First-principles data

tetragonal V6MnCo (P4/mmm, #123), neutral Co-site vacancy (v_Co), 32-atom cell, chemical potentials of the pure elements | r2SCAN+rVV10 | formation enthalpy 3.91 eV
InSb2O4Br (P4/mmm), neutral In vacancy, 32-atom cell, from the pure elements | DFT (LDA) (remark: doubtful: it includes the strain energy of another functional's geometry) | formation enthalpy 7.60 eV
α-Y2NCl3, neutral Cl-site vacancy (V_Cl) (8-fold site), 24-atom cell, chemical potentials of the pure elements | DFT-r2SCAN (remark: doubtful) | formation enthalpy 4.68 eV
monoclinic In5Ga3Te4Se4 (Cm, #8), neutral Ga antisite on the In site (Ga_In) (site 1 of 5), 48-atom cell, chemical potentials of the pure elements | HSE06+D3(BJ) (remark: doubtful: it includes the strain energy of another functional's geometry) | formation enthalpy 0.23 eV
orthorhombic W3RhB3 (Cmcm, #63), neutral native B interstitial (B_i), 42-atom cell, chemical potentials of the pure elements | r2SCAN-L (remark: doubtful: it includes the strain energy of another functional's geometry) | formation enthalpy 3.45 eV
tetragonal Li2CrF6 (P42/mnm, #136), neutral Li-site vacancy (V_Li), 36-atom cell, chemical potentials of the pure elements | DFT-r2SCAN (remark: doubtful: it includes the strain energy of another functional's geometry) | formation enthalpy 6.40 eV
tetragonal Nb4Pd5 (I4/mmm, #139), neutral Pd-site vacancy (V_Pd) (next to 6 Nb and 6 Pd), supercell of 27 atoms, under niobium-rich conditions | rev-vdW-DF2 (remark: doubtful: it includes the strain energy of another functional's geometry) | formation enthalpy 1.59 eV
monoclinic GaAl2As3 (Pm, #6), neutral Ga-site vacancy (V_Ga) (site 1 of 2), 24-atom cell, chemical potentials of the pure elements | DFT-PBEsol (remark: doubtful) | formation enthalpy 3.44 eV
cubic dititanium carbide, neutral C-site vacancy (V_C), supercell of 24 atoms, under titanium-rich conditions | PET-MAD-S 1.6 (machine-learned potential) | formation enthalpy 0.91 eV
RbKLi2Se2 (No. 99), neutral potassium-on-rubidium antisite, 48-site supercell, all Δμ = 0 relative to the elemental phases | DFT-r2SCAN | formation enthalpy -0.08 eV
Ti5MoCu2 (I4/mmm), neutral Cu vacancy, 32-atom cell, from the pure elements | DFT-HSE06 (remark: doubtful: it includes the strain energy of another functional's geometry) | formation enthalpy 1.37 eV
cubic VMoMn4 (F-43m, #216), neutral vanadium antisite on the Mo site, 24-atom cell, chemical potentials of the pure elements | MACE-MPA-0 (machine-learned potential) | formation enthalpy -0.09 eV
tetragonal LaZr2Ga2 (I4/mmm, #139), neutral native La interstitial (La_i), 25-atom cell, chemical potentials of the pure elements | DFT-r2SCAN | formation enthalpy 2.86 eV
Ca2Ag4Zn3Al (P-4m2), neutral Zn vacancy (5-fold site), 30-atom cell, from the pure elements | r2SCAN+SOC (remark: doubtful: it includes the strain energy of another functional's geometry) | formation enthalpy 0.81 eV
TaNb2SiC4 (P3m1), neutral Ta-on-Si antisite, 32-atom cell, from the pure elements | DFT-PBEsol | formation enthalpy -0.19 eV
monoclinic Ti3Bi (C2, #5), neutral Bi antisite on the Ti site (Bi_Ti) (14-fold site), supercell of 32 atoms, under titanium-rich conditions | DFT-r2SCAN | formation enthalpy 2.05 eV